Al-site Zn near the a-Al2O3/a-InGaZn4O7 interface, 5.2 Å into the amorphous Al2O3 from interface 1, at a site bonded to 4 O by HISS (remark: one site in one model; the same calculation in HSE06 missed its lab check) → (+1/-1) charge transition level above the VBM of amorphous InGaZn4O7 1.43 eV
reaction of the F⁻ anion with B(OH)2–NHSiH3 (model compound for SiBN) that cleaves the B–N linkage in water, 3 further explicit waters, etchant at 1 mol/L, associative path by PBE0-D3(BJ)/SMD//B3LYP-D4 (remark: this method missed its lab check) → complexation free energy at 25 °C (reactant complex minus separated reactants) 17.2 kJ mol⁻¹, ΔG‡(TS1) vs. separated reactants (B–F formation, 25 °C) 64.1 kJ mol⁻¹, ΔG of the first intermediate (adduct) vs. separated reactants at 25 °C 44.2 kJ mol⁻¹, Gibbs energy ΔG of the 2nd intermediate (addition complex) relative to the infinitely separated reactants at 25 °C 64.8 kJ mol⁻¹, Gibbs free energy of TS3 (H transfer) relative to the separated reactants at 25 °C 67.9 kJ mol⁻¹, ΔG(INT3, adduct) vs. separated reactants at 25 °C 66.4 kJ mol⁻¹